Computed values

the Boltzmann equation for a metal (on r2SCAN's electron-phonon coupling, with PBEsol's spin-orbit correction) gives rhombohedral Hf3B4N in R-3m (spin-orbit: if heavy) a resistivity due to electron-phonon scattering at 300 K of 11.81 μΩ·cm, a r2SCAN electron-phonon resistivity at 300 K in the lowest-resistivity direction, including any SOC correction of 11.67 μΩ·cm, a ratio of worst-direction to best-direction resistivity in r2SCAN, after any SOC correction of 1.04, a r2SCAN electron mean free path at 300 K, including any spin-orbit correction of 14.3 nm, a Drude relaxation time at 300 K (r2SCAN, with any spin-orbit correction) of 15.8 fs and a r2SCAN resistivity of a square wire of width 8 nm at 300 K, including any spin-orbit correction of 31.6 μΩ·cm.
phonons alone in r2SCAN, at 300 K predicts that cubic NbRu4Ga3 in Im-3m (spin-orbit: if heavy) has a resistivity due to electron-phonon scattering at 300 K of 10.63 μΩ·cm and a r2SCAN electron mean free path at 300 K, including any spin-orbit correction of 13.1 nm.